crystal & system & theory & remark & net spin within the atom's Voronoi cell [electrons] \\
\hline
Si & Os interstitial (Os$_\text{i}$), charge +1, spin 1/2, about D2d symmetry, nucleus: Si with 4 Si at 2.33 to 2.36 Å, 4.79 Å from the atom with the most spin, mean of 4 alike & DD-PBE0 on HSE06 geometries & sensitive to the k-mesh & 0.003 \\